DFT results

With GGA-PBEsol, we obtain for Hg2Cd3Se2Te3 (R3m, no. 160) an average volume per atom of 31.9 Å³ per atom. With GFN1-xTB (tight binding), we obtain for Al5As4Sb (I-4) (+1.6% uniaxial strain along [001]) a strain energy per atom of 0.839 meV per atom and a uniaxial tensile stress (negative in compression) of 0.763 GPa. Experiment gives unstrained AlLaO3 (perovskite, R-3c) a band gap of 5.6 eV. With HSE, we obtain for rhombohedral perovskite AlLaO3 (uniaxially strained by +2.4% along [1-100]) a computed lowest direct band-gap energy E_dir of 5.002 eV. Calculations on Re2TiV9 (Cmmm, no. 65) with r²SCAN yield a polycrystalline P-wave velocity of 5.669 km/s, a polycrystalline transverse sound velocity of 2.423 km/s and a Debye temperature (elastic) of 341.3 K.